At the a photodiode's simulation (drift-diffusion, with HSE06's gap and AMSET on r2SCAN's bands) level, barium metasilicate (No. 19) (remark: for evenly absorbed light, since the calculation absorbs none) shows a photodiode bandwidth of 0.05 GHz and a saturation current density of 15.4 A/cm².
At the a photodiode's simulation (drift-diffusion, with HSE06's gap and AMSET on r2SCAN's bands) level, Li2C2 (Immm) (remark: for evenly absorbed light, since the calculation absorbs none) shows a photodiode bandwidth of 0.48 GHz and a saturation current density of 65.2 A/cm².
According to a photodiode's simulation (drift-diffusion, with HSE06's gap and carriers and r2SCAN's spectrum), Al2MoO6 (P42/mnm) (wavelength: 193, thickness: 2000, diameter: 80, bias: 5, gap: HSE06, bands: hse06) has a photodiode bandwidth of 2.76 GHz, a quantum efficiency at 193 nm of 100 %, a bandwidth-efficiency product of 2.76 GHz and a saturation current density of 365.9 A/cm².
According to a photodiode's simulation (drift-diffusion, with HSE06's gap and AMSET on r2SCAN's bands), HgMoO4 (C2/c) has a photodiode bandwidth of 2.44 GHz, a bandwidth-efficiency product of 2.44 GHz, a saturation current density of 276.5 A/cm² and a quantum efficiency at 193 nm of 100 %.
At the a photodiode's simulation (drift-diffusion, with HSE06's gap and carriers and r2SCAN+rVV10's spectrum) level, Ag2HgGeSeS3 (Cm) shows a photodiode bandwidth of 6.95 GHz, a bandwidth-efficiency product of 5.06 GHz, a saturation current density of 3035.0 A/cm² and a quantum efficiency at 940 nm of 73 %.
According to a photodiode's simulation (drift-diffusion, with HSE06's gap and carriers and r2SCAN+rVV10's spectrum), Bi2SeS2 (No. 160) (wavelength: 940, thickness: 800, diameter: 10, bias: 2.8, gap: HSE06, bands: hse06) has a photodiode bandwidth of 22.29 GHz, a quantum efficiency at 940 nm of 88 %, a bandwidth-efficiency product of 19.57 GHz and a saturation current density of 17291.4 A/cm².
At the a photodiode's simulation (drift-diffusion, with HSE06's gap and AMSET on r2SCAN's bands) level, BaIn2Te4 (No. 66) shows a photodiode bandwidth of 8.32 GHz, a bandwidth-efficiency product of 8.32 GHz, a saturation current density of 588.3 A/cm² and a quantum efficiency at 213 nm of 100 %.
At the a photodiode's simulation (drift-diffusion, with HSE06's gap and carriers and r2SCAN+rVV10's spectrum) level, stibnite-type bismuth sulfide (remark: for evenly absorbed light, since the calculation absorbs none) shows a photodiode bandwidth of 0.92 GHz and a saturation current density of 899.7 A/cm².
According to a photodiode's simulation (drift-diffusion from r2SCAN and HSE06, with an input set by hand), MgAl6O10 (No. 8) (wavelength: 193, thickness: 2000, diameter: 80, bias: 5, gap: HSE06, bands: semilocal, hole mobility: 3.9) (remark: with an input set by hand) has a photodiode bandwidth of 0.88 GHz, a quantum efficiency at 193 nm of 80 %, a bandwidth-efficiency product of 0.71 GHz and a saturation current density of 278.3 A/cm².
At the a photodiode's simulation (drift-diffusion, with HSE06's gap and carriers and r2SCAN's spectrum) level, BiSbS3 (No. 62) (remark: for evenly absorbed light, since the calculation absorbs none) shows a photodiode bandwidth of 0.79 GHz and a saturation current density of 821.2 A/cm².
At the a photodiode's simulation (drift-diffusion from r2SCAN and HSE06, with an input set by hand) level, α-alumina (wavelength: 193, thickness: 2000, diameter: 80, bias: 5, gap: HSE06, bands: semilocal, hole mobility: 3) (remark: for evenly absorbed light, since the calculation absorbs none) shows a photodiode bandwidth of 0.55 GHz and a saturation current density of 181.9 A/cm².
At the a photodiode's simulation (drift-diffusion from r2SCAN and HSE06, with an input set by hand) level, brownmillerite-type dicalcium aluminate (wavelength: 193, thickness: 2000, diameter: 80, bias: 5, gap: HSE06, bands: semilocal, electron mobility: 18) (remark: with an input set by hand) shows a photodiode bandwidth of 1.92 GHz, a quantum efficiency at 193 nm of 100 %, a bandwidth-efficiency product of 1.92 GHz and a saturation current density of 228.0 A/cm².
At the a photodiode's simulation (drift-diffusion, with HSE06's gap and carriers and r2SCAN+rVV10's spectrum) level, CaB2C6 (Amm2) (wavelength: 850, thickness: 800, diameter: 10, bias: 2.8, gap: HSE06, bands: hse06) shows a photodiode bandwidth of 60.23 GHz, a quantum efficiency at 850 nm of 100 %, a bandwidth-efficiency product of 60.228 GHz and a saturation current density of 9506.9 A/cm².
At the a photodiode's simulation (drift-diffusion, with HSE06's gap and AMSET on r2SCAN's bands) level, Ba3Si2B6O16 (No. 2) (remark: for evenly absorbed light, since the calculation absorbs none) shows a photodiode bandwidth of 0.94 GHz and a saturation current density of 846.0 A/cm².
At the a photodiode's simulation (drift-diffusion, with HSE06's gap and AMSET on r2SCAN's bands) level, LaPtI (P-3m1) shows a photodiode bandwidth of 0.66 GHz, a bandwidth-efficiency product of 0.66 GHz, a saturation current density of 73.4 A/cm² and a quantum efficiency at 530 nm of 100 %.
At the a photodiode's simulation (drift-diffusion, with HSE06's gap and AMSET on r2SCAN's bands) level, CaBi2Se4 (No. 166) shows a photodiode bandwidth of 3.99 GHz, a bandwidth-efficiency product of 3.99 GHz, a saturation current density of 667.2 A/cm² and a quantum efficiency at 780 nm of 100 %.